First-principles data

* initially bare monoclinic HfO2(-111), then modified (added HBr: 0.8 per nm²), recoil ejection of HfBr from the surface, kick along the outward normal to the group HfBr as a whole with ligands that it shared with its neighbours, which has 6 Hf-O and 2 Br-Hf bonds to the surface and whose Hf lies 2.03 Å below the highest atom, 1.31 nm² cell at 0 K, one trajectory after a recoil of 22.89 eV, the departing fragment being the kicked atoms with any ligands that hung on them, less any that have broken away: r2SCAN molecular dynamics rise of the leaving fragment at t = 13.3 fs 0.54 Å, rise of the leaving fragment at t = 26.8 fs 1.05 Å, rise of the leaving fragment at t = 40.3 fs 1.51 Å, rise of the leaving fragment at t = 56.8 fs 2.03 Å, rise of the leaving fragment at t = 74.8 fs 2.54 Å, rise of the leaving fragment at t = 94.3 fs 3.01 Å
* β-Si3N4 (0001) with surface densities of 6.0 Si–H and 6.0 NH per square nanometre, recoil ejection of SiH from the surface, outward normal recoil of the entire SiH group, E = 19.9 eV (3 Si-N bonds to the substrate, Si depth 1.16 Å from the topmost atom), 1.50 nm² lateral cell, 0 K, 1 trajectory, ejected fragment = kicked atoms + ligands carried along − any that split off: r2SCAN molecular dynamics (remark: may be off, as the trajectory didn't conserve energy well) rise of the leaving fragment at t = 4.74 fs 0.53 Å, rise of the leaving fragment at t = 9.6 fs 1.02 Å, rise of the leaving fragment at t = 15.49 fs 1.52 Å, rise of the leaving fragment at t = 23.19 fs 2.03 Å, rise of the leaving fragment at t = 34.41 fs 2.51 Å, rise of the leaving fragment at t = 196.7 fs 3.00 Å
* rearranged amorphous SiO2 with OH, then modified by adding 1.4 HCl per nm², recoil ejection of SiCl(OH) from the surface, outward normal recoil of the entire SiCl(OH) group, E = 17.84 eV (2 Si-O bonds to the substrate, Si depth 2.65 Å from the topmost atom), 1.45 nm² lateral cell, 0 K, 1 trajectory, ejected fragment = kicked atoms + ligands carried along − any that split off: r2SCAN molecular dynamics (remark: may be off, as the trajectory didn't conserve energy well; a learned potential made the glass) rise of the leaving fragment at t = 8.22 fs 0.52 Å, rise of the leaving fragment at t = 16.79 fs 1.00 Å, rise of the leaving fragment at t = 28.77 fs 1.53 Å, rise of the leaving fragment at t = 43.65 fs 2.02 Å, rise of the leaving fragment at t = 64.61 fs 2.53 Å, rise of the leaving fragment at t = 108.78 fs 3.00 Å